cubic Co2Si (space group Fm-3m, cubic), ↑↓↑↓ spin stacking of (110) planes / DFT-r2SCAN (remark: doubtful) / density of states within about 0.4 eV of the Fermi level: 1.156 states/eV per atom
trigonal NbW3S6Se2 (space group P3m1, trigonal) / DFT-PBE (remark: doubtful) / density of states within about 0.4 eV of the Fermi level: 0.198 states/eV per atom
Hf3NbFe8 (space group P3m1), +1.6% uniaxial strain along [0001], other dimensions held / LAK / density of states within about 0.4 eV of the Fermi level: 0.513 states/eV per atom / spin polarisation near the Fermi level: 18.53 % / largest spin moment on one atom: 2.683 μB
orthorhombic InRu6La2Si3 (space group Pmm2, orthorhombic), uniaxial strain ∥ [001]: -3% / DFT-PBEsol / density of states within about 0.4 eV of the Fermi level: 0.837 states/eV per atom / uniaxial stress, positive in tension: -3.623 GPa
lautite (CuAsS) (space group Pnma, orthorhombic), +2% biaxial strain in (001), no Poisson relaxation / DFT-PBE / density of states within about 0.4 eV of the Fermi level: 0.106 states/eV per atom / energy relative to the unstrained cell: 6.970 meV/atom / mean in-plane stress, positive in tension: 2.689 GPa
rhombohedral Co9WTa2 (space group R3m, rhombohedral) / WC / density of states within about 0.4 eV of the Fermi level: 0.950 states/eV per atom
orthorhombic W2ThLaB8 (space group Amm2, orthorhombic), +0.75% biaxial strain parallel to (001) / r2SCAN+D3(BJ)-ATM+SOC / density of states within about 0.4 eV of the Fermi level: 0.239 states/eV per atom / energy relative to the unstrained cell: 2.032 meV/atom / mean in-plane stress, positive in tension: 3.625 GPa
monoclinic Sn2Zr2SSe7 (space group Cm, monoclinic), -4.5% biaxial strain parallel to (100) / PBE+D3(BJ) / density of states within about 0.4 eV of the Fermi level: 0.209 states/eV per atom / energy relative to the unstrained cell: 34.87 meV/atom / mean in-plane stress, positive in tension: -5.461 GPa